Simulation summary

[rev-vdW-DF2//r2SCAN+rVV10] acetylacetone (enol) adsorbed on graphite(0001), coverage 0.77 per nm², intact: E_slab+ads − E_slab − E_ads,free = -0.57 eV
[rev-vdW-DF2] SiH3Cl adsorbate on a tetragonal WSi2(112) slab with Si termination and a pre-existing F adlayer of 12.1 atoms nm⁻², slab cell with a surface area of 1.24 nm² (remark: this method missed its lab check on clean surfaces; the surface itself rearranges; an adsorbed state may be short-lived; the layer has a lower arrangement that the search missed; the search may have missed a lower arrangement of the layer; may include a further rebuilding of the surface): chemisorption or physisorption energy (negative if bound) = -0.33 eV, ΔΔE_ads vs. clean surface (positive = weaker binding) = 0.01 eV
[RPBE//rev-vdW-DF2] O3(ad) on a Ru(10-15) slab preloaded with 1.8 C5H4Et groups per nm², slab cell with a surface area of 1.69 nm² (remark: the same calculation in rev-vdW-DF2 missed its lab check on clean surfaces; includes a transfer of charge that depends on the cell, and is probably overstated; an adsorbed state may be short-lived; only a state on top of the layer, and a chemisorbed one may have been missed; it may split as it lands): chemisorption or physisorption energy (negative if bound) = -0.59 eV
[RPBE//rev-vdW-DF2] CuCl on the C2H5-modified CuAl2(001) slab (θ phase, aluminum termination, initial C2H5 surface density 6.2 per nm²), slab cell with a surface area of 1.46 nm² (remark: the same calculation in rev-vdW-DF2 missed its lab check on clean surfaces; the surface itself rearranges; the layer has a lower arrangement that the search missed): chemisorption or physisorption energy (negative if bound) = -1.45 eV
[r2SCAN+rVV10//rev-vdW-DF2] SiH3N(CH3)2 on Ni/Si-terminated NiSi(111) + 1.3 iPr-amd/nm² precoverage, 1.54 nm² cell, iPr-amd: N,N'-diisopropylacetamidinate (remark: the same calculation in rev-vdW-DF2 missed its lab check on clean surfaces; an adsorbed state may be short-lived): chemisorption or physisorption energy (negative if bound) = -0.83 eV
[RPBE//rev-vdW-DF2] CH3 adsorbed on Si-terminated RhSi(011) (MnP type, axes b < a < c) carrying 20.2 preadsorbed Rh per nm², slab cell with a surface area of 1.58 nm² (remark: the same calculation in rev-vdW-DF2 missed its lab check on clean surfaces): chemisorption or physisorption energy (negative if bound) = -1.95 eV, ΔΔE_ads vs. clean surface (positive = weaker binding) = 0.30 eV
[ωB97M-V//r2SCAN+rVV10] MoF6/aminated m-HfO2(001) (3.8 μ-NH2 and 3.8 μ-OH per nm²), intact molecule, surface coverage 0.95 nm^-2 (remark: not checked against measurements; the surface is metastable, as it has a lower form; at best metastable, as a reacted form is lower in r2SCAN+rVV10): E_slab+ads − E_slab − E_ads,free = -1.39 eV
[r2SCAN+rVV10//rev-vdW-DF2] SiH3N(CH3)2* on iPr-amd-precovered Si-terminated CoSi2(111) (1.3 iPr-amd per nm²), 1.49 nm² cell, iPr-amd: N,N'-diisopropylacetamidinate (remark: the same calculation in rev-vdW-DF2 missed its lab check on clean surfaces; it may split as it lands): chemisorption or physisorption energy (negative if bound) = -0.45 eV
[r2SCAN+rVV10] SiH2(NHtBu)2 adsorbed on GaN(0001), with OH on three in four of the top Ga atoms and H2O on the rest, coverage 0.95 per nm², intact (remark: not checked against measurements; the slab has an unscreened polarization field; the surface is metastable, as it has a lower form): E_slab+ads − E_slab − E_ads,free = -0.89 eV
[r2SCAN+rVV10//rev-vdW-DF2] H2* on C6H6-precovered Mo(321), 1.8 C6H6 nm⁻², slab cell with a surface area of 1.67 nm² (remark: the same calculation in rev-vdW-DF2 missed its lab check on clean surfaces; it may split as it lands): chemisorption or physisorption energy (negative if bound) = -0.41 eV
[rev-vdW-DF2] SiH3CH3 adsorbed on Ru/Si-terminated CsCl-type RuSi(110) precovered with 8.2 CH3 per nm², 0.97 nm² cell (remark: this method missed its lab check on clean surfaces; the surface itself rearranges; the layer rearranges into a higher form than its reference, and a lower one may exist): chemisorption or physisorption energy (negative if bound) = -0.31 eV
[r2SCAN+rVV10] SiH2I2 on the bare nickel (111) surface, intact molecule, surface coverage 1.20 nm^-2 (remark: this method missed its lab check; at best metastable, as a reacted form is lower in r2SCAN+rVV10): E_slab+ads − E_slab − E_ads,free = -1.21 eV
[ωB97M-V//r2SCAN+rVV10] CF4 adsorbed on fluorinated bixbyite Y2O3(111) with 3.1 bridging F per nm², intact molecule, surface coverage 0.52 nm^-2 (remark: not checked against measurements): E_slab+ads − E_slab − E_ads,free = -0.44 eV
[r2SCAN+rVV10] O2 on the bare copper (110) surface, intact molecule, surface coverage 0.93 nm^-2 (remark: this method missed its lab check; at best metastable, as a reacted form is lower in r2SCAN+rVV10): E_slab+ads − E_slab − E_ads,free = -1.92 eV
[RPBE//rev-vdW-DF2] Ir(hfac)(CO)2 adsorbed on Ir(111) precovered with 5.6 CO per nm², 1.61 nm² cell, hfac: hexafluoroacetylacetonate (remark: the same calculation in rev-vdW-DF2 missed its lab check on clean surfaces): chemisorption or physisorption energy (negative if bound) = 2.35 eV, ΔΔE_ads vs. clean surface (positive = weaker binding) = 2.42 eV
[HSE06-D3//r2SCAN+rVV10] BCl3(ads) on a-Ta2O5, OH site density 4.7 /nm², intact molecule, surface coverage 0.79 nm^-2 (remark: not checked against measurements; one small patch, and a learned potential made the glass; the surface is metastable, as it has a lower form): E_slab+ads − E_slab − E_ads,free = -1.76 eV
[rev-vdW-DF2//r2SCAN+rVV10] GeH4 adsorbed on hydroxylated β-Ga2O3(010) with 5.8 terminal OH and 5.8 bridging OH per nm², intact molecule, surface coverage 0.73 nm^-2 (remark: not checked against measurements): E_slab+ads − E_slab − E_ads,free = -0.25 eV
[rev-vdW-DF2] Rh(MeCp)(chd) adsorbed on Rh(211) precovered with 7.9 O per nm², 1.78 nm² cell, chd: 1,3-cyclohexadiene (remark: this method missed its lab check on clean surfaces; the layer rearranges into a higher form than its reference, and a lower one may exist; an adsorbate's ring lies on the surface, and has nearly left its metal): chemisorption or physisorption energy (negative if bound) = -1.24 eV
[r2SCAN+rVV10//rev-vdW-DF2] Al(EtCp)(CH3)2 adsorbed on Al/Ru-terminated RuAl(110) (remark: the same calculation in rev-vdW-DF2 missed its lab check; an adsorbate's ring lies on the surface, and has nearly left its metal; the slab's lower magnetic state isn't used): chemisorption or physisorption energy (negative if bound) = -3.50 eV, E_form (ref. Al(s), CH4(g), H2(g)) = 5.70 eV
[rev-vdW-DF2//r2SCAN+rVV10] SiMe3(NMe2) adsorbed on bare β-Si3N4(10-10), intact molecule, surface coverage 0.76 nm^-2 (remark: not checked against measurements; a bond of the surface opens): E_slab+ads − E_slab − E_ads,free = -2.92 eV
[rev-vdW-DF2//r2SCAN+rVV10] acetic acid adsorbed on bare Si(111), with adatoms and rest atoms (2×2), intact molecule, surface coverage 0.65 nm^-2 (remark: the same calculation in r2SCAN+rVV10 missed its lab check; at best metastable, as a reacted form is lower in r2SCAN+rVV10; a bond of the surface opens): E_slab+ads − E_slab − E_ads,free = -0.99 eV
[rev-vdW-DF2] Si2H6 adsorbate on Si-terminated TaSi2(10-12) bearing 15.7 F atoms nm⁻², slab cell with a surface area of 1.53 nm² (remark: this method missed its lab check on clean surfaces; the surface itself rearranges; the layer rearranges into a lower form than its reference; it may split as it lands; the layer has a lower arrangement that the search missed; the search may have missed a lower arrangement of the layer; may include a further rebuilding of the surface): chemisorption or physisorption energy (negative if bound) = -0.42 eV
[RPBE-D3//r2SCAN+rVV10] HBr adsorbed on hydroxylated monoclinic ZrO2(-111), with 2.3 terminal OH, 2.3 bridging OH and 2.3 H2O per nm², coverage 0.75 per nm², intact (remark: not checked against measurements; at best metastable, as a reacted form is lower in r2SCAN+rVV10): E_slab+ads − E_slab − E_ads,free = -0.30 eV
[optB88-vdW//rev-vdW-DF2] AlCl3 adsorbate on Al-terminated Al3Ti(110) bearing 15.0 F atoms nm⁻², slab cell with a surface area of 1.4 nm² (remark: the same calculation in rev-vdW-DF2 missed its lab check on clean surfaces; the surface itself rearranges; the layer rearranges into a lower form than its reference; an adsorbed state may be short-lived; may include a further rebuilding of the surface): chemisorption or physisorption energy (negative if bound) = -1.27 eV
[ωB97M-V//r2SCAN+rVV10] EtOH adsorbed on α-cristobalite SiO2(101) with 4.9 NH2 per nm², intact molecule, surface coverage 0.61 nm^-2 (remark: not checked against measurements; the surface is metastable, as it has a lower form): E_slab+ads − E_slab − E_ads,free = -0.65 eV
[optB88-vdW//rev-vdW-DF2] Ni(iPr-amd)2 adsorbed on Al/Ni-terminated NiAl(110) precovered with 3.0 C2H5 per nm², 1.64 nm² cell, iPr-amd: N,N'-diisopropylacetamidinate (remark: the same calculation in rev-vdW-DF2 missed its lab check on clean surfaces): chemisorption or physisorption energy (negative if bound) = -1.87 eV, ΔΔE_ads vs. clean surface (positive = weaker binding) = 0.49 eV
[ωB97M-V//r2SCAN+rVV10] ZrCl4 on the clean SrO-terminated tetragonal SrTiO3(001) surface, intact molecule, surface coverage 0.83 nm^-2 (remark: not checked against measurements; the real surface's reconstruction is left out; a bond of the surface opens): E_slab+ads − E_slab − E_ads,free = -4.80 eV
[RPBE//rev-vdW-DF2] Al(CH3)3 on η2-CuAl(001), Al/Cu termination, axes chosen so that b < c < a (remark: the same calculation in rev-vdW-DF2 missed its lab check): chemisorption or physisorption energy (negative if bound) = -0.37 eV, E_form (ref. Al(s), CH4(g), H2(g)) = 1.74 eV
[ωB97M-V//r2SCAN+rVV10] Si(OEt)4 adsorbed on a free monolayer of WSe2, intact molecule, surface coverage 0.66 nm^-2 (remark: not checked against measurements): E_slab+ads − E_slab − E_ads,free = -0.87 eV
[ωB97M-V//r2SCAN+rVV10] SiMe3(NMe2) adsorbed on InP(100)-(2×2), ending in P dimers with one H each, intact molecule, surface coverage 0.72 nm^-2 (remark: not checked against measurements): E_slab+ads − E_slab − E_ads,free = -0.74 eV
[r2SCAN+rVV10//rev-vdW-DF2] ZrF4 adsorbate on D0₂₃-type ZrAl3(110), Al termination (remark: the same calculation in rev-vdW-DF2 missed its lab check): chemisorption or physisorption energy (negative if bound) = -2.58 eV, E_form (ref. Zr(s), HF(g), H2(g)) = -9.19 eV
[RPBE-D3//r2SCAN+rVV10] H2 adsorbed on fluorinated anatase TiO2(101), with 5.2 terminal F and 5.2 bridging F per nm², coverage 0.86 per nm², intact (remark: not checked against measurements): E_slab+ads − E_slab − E_ads,free = -0.08 eV